Computed values

r2SCAN+rVV10 gives the (331) surface of antifluorite rubidium monoxide in Fm3̄m, #225 (Rb termination above O) a lowest empty surface level below the bottom of the conduction band of 0.82 eV and a scalar surface stress ½ Tr f (positive if tensile) of 0.7 N/m.
r2SCAN+U gives the (001) surface of Cs₂CoO₃ in Cmce, #64 (half a plane of O termination above Co) an occupied surface-state level above the bulk VBM of 0.27 eV, a lowest empty surface level below the bottom of the conduction band of 0.27 eV and a scalar surface stress ½ Tr f (positive if tensile) of 0.2 N/m.
HSE06 predicts that the (011̄8) surface of HgCdTe₂ in R3m, #160 (CdTe (out of HgCdTe₂) termination above HgCdTe₂, from the bulk band edges) has an electron affinity (EA) of 5.07 eV.
r²SCAN gives the Sc_Ta–Ta_Sc double antisite in double perovskite Ba₂ScTaO₆ in Fm3̄m, #225 (charge: 0) an energy cost of swapping two nearby atoms of 0.94 eV.